{"compound": "Ba2LaBiO6", "space_group": "C2/m, No. 12", "system": "W-on-Bi substitution, in the growth that favours it most", "method": "r²SCAN with HSE06 band edges", "defect formation energy at the valence band maximum (q = +1) [eV]": -2.12}
{"compound": "MnSnBr4", "space_group": "C2/m, No. 12", "method": "r²SCAN + SOC", "orbital magnetic moment of manganese with spins along the b axis [μB]": 0.014, "manganese orbital moment m_orb for the [0.48 0 1] spin direction [μB]": 0.015}
{"compound": "VRh2Ir", "space_group": "Amm2", "system": "193Ir Mössbauer spectrum", "method": "r2SCAN", "Ir quadrupole splitting [mm/s]": 1.19, "principal component of the electric field gradient at the iridium site [×10²¹ V/m²]": 7.59, "EFG asymmetry parameter η at the Ir site": 0.30}
{"compound": "Ca2Ir2O7", "space_group": "Fd-3m", "system": "193Ir Mössbauer spectrum", "method": "r2SCAN", "chemical isomer shift of Ir relative to iridium metal [mm/s]": -0.24, "EFG asymmetry parameter η at the Ir site": 0.01}
{"compound": "Tm3Co11B4", "space_group": "P6/mmm, No. 191", "method": "r2SCAN", "E_above_hull [meV per atom]": 26, "N(E_F) [per eV per atom]": 0.45, "bare electronic specific heat coefficient γ [mJ/(mol K²)]": 19.1}
{"compound": "interface of AlSb0.5P0.5 with GaSb0.6875As0.3125, strained to InP (001)", "method": "HSE06 + SOC", "remark": "the electron barrier from the first layer into the second and hole barrier from the first layer into the second missed their lab checks", "electron barrier from AlSb0.5P0.5 into GaSb0.6875As0.3125 [eV]": -0.066}
{"compound": "BaAl4O7", "space_group": "Pnma", "system": "interstitial Ba, in the growth that favours it most", "method": "r²SCAN with HSE06 band edges", "remark": "further charges may be stable", "defect formation energy at the valence band maximum (q = +2) [eV]": -5.50, "defect formation energy at the valence band maximum (q = +1) [eV]": -0.23}
{"compound": "Y12Co6Te", "space_group": "Im-3, No. 204", "method": "r2SCAN", "T_C [K]": 164, "spin-wave bandwidth [meV]": 314}